First-principles data

Calculations on a C atom (bonded to H, 2 C and Pt, and to Al of the surface) of intact adsorbed Pt(MeCp)Me3 on a-Al$_{2}$O$_{3}$ (7.2 F/nm²) (coverage 0.90 per nm²) with r2SCAN ΔSCF on r2SCAN+rVV10 geometries (remark: its lab check passed, but had no case like this; one small patch, and a learned potential made the glass; the surface is metastable, as it has a lower form) yield a C 1s core-level binding energy (CLBE, from the surface's pre-adsorption vacuum level, aligned to one measured peak) of 290.77 eV.